{"formula": "pristine (111) facet of Ni", "case": "ordered monolayer of the phosphonic acid C12H27O3P (R-PO(OH)2 → RPO3* + H2, R = dodecyl), 3.21 molecules per nm², 1 per cell", "xc": "r2SCAN+rVV10 on rev-vdW-DF2 geometries", "remark": "not checked against measurements; uncertain by about 0.2 μB", "change in the ferromagnetic slab's spin moment on coating [μB per molecule]": 0.4}